Compound, Symmetry, Case, Method, Vacuum work function [eV]
Pd2Se3(0001) surface, R-3c, 5.5 Å thick film, DFT-PBEsol, 5.52